Simulation summary

Calculations on the reaction Ru(tmm)(CO)3 → Ru(tmm)(CO)2* + CO (Ru(tmm)(CO)3 = tricarbonyl(trimethylenemethane)ruthenium) at a full inhibitor layer of CF3COOH (bound by CF3COOH + OH* → C2O2F3* + H2O; 3.4 per nm²) on amorphous SiO₂ with 4.1×10¹⁴ OH/cm² (1.45 nm² slab cell, gas phase at 10 Pa) with transition-state theory on optB88-vdW//r²SCAN+rVV10 (remark: not checked against measurements; an unconfirmed saddle; one patch of a glass that a learned potential made; the slab has a lower form; with estimated vibrations) yield a decadic logarithm of the rate coefficient in s⁻¹ for reaction out of the adsorbed state at 250 °C of -8.2.